Compound	Space group	System	Functional	Closest cadmium–oxygen distance, charge state 0 [angstrom]	off-center distance of the Cd dopant, charge state 0 [angstrom]	Closest cadmium–oxygen distance, charge state -2 [angstrom]	off-center distance of the Cd dopant, charge state -2 [angstrom]
HfZrO4	P21	Cd on Hf's site, an ordered alloy	DD-RSH-CAM	2.13	0.10	2.15	0.08